| Compound | Symmetry | Case | Functional | Remark | Result |
|---|---|---|---|---|---|
| GaAsS4 | I-4, #82 | at 3 GPa | GGA-PBEsol | - | lowest optical phonon at the zone centre (negative if imaginary) 88.00 cm⁻¹; mean electronic relative permittivity 7.875; long-wavelength refractive index (mean over directions) 2.806; birefringence (extraordinary less ordinary index) 0.147 |
| CdZn4S2Se3 | R3m | - | GGA-PBEsol | doubtful | mean electronic relative permittivity 6.991; long-wavelength refractive index (mean over directions) 2.644 |